monoclinic TeS2 (space group C2, #5), atomically thin sheet, 4 layers / HSE06+D3 / electron effective mass: 0.88 electron masses
tetragonal Sc2ZnAl (space group P4/mmm, #123), Y replacing Sc (Y_Sc), 25% Y / DFT-LDA / density of states within about 0.4 eV of the Fermi level: 0.623 states/eV per atom
rutile IrO2, Na replacing Ir (Na_Ir), 1 in 8 / HSE06 hybrid DFT / density of states within about 0.4 eV of the Fermi level: 0.337 states/eV per atom
TaNbSe8 (space group P422), (100) surface, 17.6 Å film / DFT (PBEsol) / surface energy: 0.1 J/m²
tetragonal Fe2PtPdNi2(110) surface (space group P4/mmm, #123), 3.7 Å film / r2SCAN meta-GGA / mean distance to the nearest neighbour: 2.417 Å / distance between the film's outermost nuclei: 1.932 Å / shortest distance between two atoms: 2.326 Å
tetragonal SrZn2P2 (space group I4/mmm, #139), Cu replacing Zn (Cu_Zn), 1 in 10 / MACE-MPA-0+D3(BJ) (machine-learned potential) / substitution energy: 0.0 eV
triclinic Cu3AgCd2Ge2Se4Te4 (space group P1, #1) / PET-MAD-S 1.6+D3(BJ) (machine-learned potential) / shear modulus (Hill average): 18.72 GPa / Young's modulus (Hill average): 50.27 GPa / highest zone-centre vibration of the computed cell: 254.5 cm⁻¹ / energy of mixing from Ag2CdGeSe2Te2 and Cu2CdGeSe2Te2 in the C2 structure: 2.919 meV/atom / Poisson's ratio (Hill average): 0.343 / longitudinal speed of sound in a polycrystal: 3.626 km/s
monoclinic CoAg3Cu2(110) surface (space group C2/m, #12), 10.3 Å film / HSE06 hybrid DFT / calculated band gap: 0.0 eV
rhombohedral Ga4Al3P4As3 (space group R3m, #160), neutral Al vacancy defect (v_Al) (site 1 of 3), 42-atom cell, from the pure elements / DFT-LDA (remark: doubtful: it includes the strain energy of another functional's geometry) / formation energy: 5.1 eV
orthorhombic Zn2CdS3(110) surface (space group Cmc21, #36), 11.7 Å film / Stillinger-Weber (force field) / surface energy: 1.1 J/m²
orthorhombic ScTiN(010) surface (space group Pnma, #62), 9.4 Å film / r2SCAN meta-GGA / mean distance to the nearest neighbour: 2.034 Å / distance between the film's outermost nuclei: 7.928 Å / shortest distance between two atoms: 1.869 Å
cubic Sr2UNiO6 (space group Fm-3m, #225) / DFT (PBEsol) / volume: 13 Å³ per atom